First-principles data

Pd3AlPb2Br2 (space group Imm2), with the lattice vectors of Pd3AlPb2I2
functional: optB88-vdW
remark: doubtful: the k-mesh, or the interpolation on it, may be too coarse
density of states within about 0.2 eV of the Fermi level: 0.335 states/eV per atom

ordered Hf0.25Zr0.75N (space group P4/mmm)
functional: rSCAN
density of states within about 0.2 eV of the Fermi level: 0.300 states/eV per atom

Au3Pd2Cu2Al2 (space group P3m1), -0.75% [0001] uniaxial strain
functional: PBE
density of states within about 0.2 eV of the Fermi level: 0.345 states/eV per atom

Bi4P3Cl3 (space group C2/m), under biaxial strain of -2.25% in the (001) plane
functional: LDA
density of states within about 0.2 eV of the Fermi level: 0.328 states/eV per atom

GaB2Sb3 (space group P3m1)
functional: r²SCAN
density of states within about 0.2 eV of the Fermi level: 0.079 states/eV per atom

TiVFe2 (space group P4/mmm), under biaxial strain of +2% in the (001) plane
functional: PBE
density of states within about 0.2 eV of the Fermi level: 0.937 states/eV per atom
mean Fermi velocity: 2.553 10⁵ m/s
spin polarisation near the Fermi level: 58.65 %
largest spin moment on one atom: 0.622 μB

CsCl-type ScPt
functional: LDA
density of states within about 0.2 eV of the Fermi level: 0.635 states/eV per atom
mean Fermi velocity: 6.857 10⁵ m/s

MgAg (space group R-3m), under biaxial strain of -4.5% in the (0001) plane
functional: LDA
density of states within about 0.2 eV of the Fermi level: 0.305 states/eV per atom
energy relative to the unstrained cell: 40.21 meV/atom
mean in-plane stress, positive in tension: -8.877 GPa

BaSnO3 (space group Pm-3m), on the lattice of BaPbO3
functional: PBE
remark: doubtful
density of states within about 0.2 eV of the Fermi level: 0.020 states/eV per atom

NiAuCu2In2 (space group P-6m2)
functional: MS2
density of states within about 0.2 eV of the Fermi level: 0.325 states/eV per atom

ordered W0.5Mo0.5N (space group Pmc21), under biaxial strain of -0.8% in the (010) plane
functional: PBEsol
density of states within about 0.2 eV of the Fermi level: 0.409 states/eV per atom
energy relative to the unstrained cell: 3.086 meV/atom
mean in-plane stress, positive in tension: -6.041 GPa

Cu2Bi2SbNCl2 (space group R3m), at a pressure of 1.5 GPa
functional: r²SCAN
density of states within about 0.2 eV of the Fermi level: 0.475 states/eV per atom

Mo3Nb2VS12, 2D form
functional: PBEsol
density of states within about 0.2 eV of the Fermi level: 0.485 states/eV per atom

VMoC (space group P3m1)
functional: rev-vdW-DF2
density of states within about 0.2 eV of the Fermi level: 0.497 states/eV per atom
mean Fermi velocity: 4.573 10⁵ m/s

TaNb3Si3Ge (space group Pm)
functional: PBEsol
density of states within about 0.2 eV of the Fermi level: 0.446 states/eV per atom

rock-salt TiN (space group Fm-3m), +0.8% [111] uniaxial strain
functional: PBE
density of states within about 0.2 eV of the Fermi level: 0.429 states/eV per atom
mean Fermi velocity: 6.944 10⁵ m/s
energy relative to the unstrained cell: 0.742 meV/atom
uniaxial stress, positive in tension: 3.367 GPa

hexagonal Ni2In (space group P63/mmc)
functional: PW91
remark: doubtful: the average over energy may be far from the value at the Fermi level itself, and can even change the other way
density of states within about 0.2 eV of the Fermi level: 0.655 states/eV per atom

ZrVN2 (space group P4/mmm)
functional: r²SCAN
density of states within about 0.2 eV of the Fermi level: 0.438 states/eV per atom
mean Fermi velocity: 4.105 10⁵ m/s

AgGaSeTe (space group R3m)
functional: rev-vdW-DF2
density of states within about 0.2 eV of the Fermi level: 0.680 states/eV per atom
mean Fermi velocity: 4.646 10⁵ m/s

CuO (space group P63mc)
functional: WC
density of states within about 0.2 eV of the Fermi level: 1.115 states/eV per atom
mean Fermi velocity: 2.283 10⁵ m/s

Ba2ZrRuO6 (space group P4/mmm)
functional: r²SCAN
density of states within about 0.2 eV of the Fermi level: 0.218 states/eV per atom
spin polarisation near the Fermi level: -77.71 %

Ti2ZrMoSi4 (space group Pm), -1% [001] uniaxial strain
functional: PBE
density of states within about 0.2 eV of the Fermi level: 0.571 states/eV per atom
energy relative to the unstrained cell: 0.795 meV/atom
uniaxial stress, positive in tension: -1.590 GPa

TiNb2TaC4 (space group P2/m), +2.4% [010] uniaxial strain
functional: r2SCAN+rVV10
density of states within about 0.2 eV of the Fermi level: 0.338 states/eV per atom
energy relative to the unstrained cell: 9.726 meV/atom
uniaxial stress, positive in tension: 11.52 GPa

TaWRh3Cu (space group R3m), with the lattice vectors of TaWCo3Cu
functional: r²SCAN
density of states within about 0.2 eV of the Fermi level: 0.835 states/eV per atom